r²SCAN+U gives IrNiSbO6 (P4_2nm) a theoretical energy band gap of 0.64 eV.
r²SCAN+rVV10 gives GeSb4S4 (P-3m1) a total magnetic moment per atom of 0.00 μB per atom.
r²SCAN gives InBiBa2O6 (Fm-3m) a compression modulus of 131 GPa.
r²SCAN gives SrMgGe2 (Pnma) an E_form of -0.54 eV/atom.
r²SCAN+rVV10 predicts that Bi3Ag3NiSc (I4/mmm) has a total magnetic moment per atom of 0.00 μB per atom.
a learned potential, on a structure that the potential relaxed and DFT didn't predicts that ZrNbWN5 (Pbam) has a volume of the MLFF-optimized structure without DFT optimization of 11.57 Å^3/atom, a formation energy from a machine-learning potential on its own relaxed structure without DFT relaxation of -0.691 eV/atom and an energy relative to competing phases from a machine-learning potential, on a geometry optimized with the potential but not with DFT of 252 meV atom⁻¹.
r²SCAN+rVV10 gives PtHfTeSe6 (P1) an E_form of -0.64 eV/atom.
r²SCAN+rVV10 gives AuCoCuSe3 (P2_1/m) an E_form of -0.22 eV/atom.
r²SCAN+rVV10 predicts that LiAlHO (Pm) has a theoretical energy band gap of 1.81 eV.
r²SCAN predicts that Fe5Si3 (Cmmm) has a maximum on-site magnetic moment of 2.87 Bohr magnetons, a magnetic polarization J of 0.00 T, an absolute value of the spin polarization at EF of 0.00 % and an energetic preference for ferromagnetism over the lowest-lying alternative ordering of -6 meV per magnetic atom. Experiment gives Fe5Si3 (Mn5Si3 type, P63/mcm) an ordered moment of 1.55 μB (for Fe, other of two inequivalent Fe sites). Experiment gives Fe5Si3 (P63/mcm) a saturation magnetisation of 0.75 T.
r²SCAN+rVV10 gives ScAs3S6 (P3) an E_form of -0.63 eV/atom.
r²SCAN predicts that NaKCsSb (0001) (P-3m1) has an ionisation energy of 1.59 eV.
r²SCAN predicts that Sr2AlSbO5 (P21) has a ρ of 4.94 g/cm³, an energy relative to competing phases of 75 meV atom⁻¹ and a cohesion energy of 5.37 eV/atom.
r²SCAN+rVV10 predicts that SiAsSe (P2/m) has a total magnetic moment per atom of 0.00 μB per atom.
r²SCAN+rVV10 gives GeSiS (C222) a volume of 22.7 Å^3/atom.
r²SCAN+rVV10 predicts that CoCr2VAs3 (P-3m1) has a total magnetic moment per atom of 0.10 μB per atom.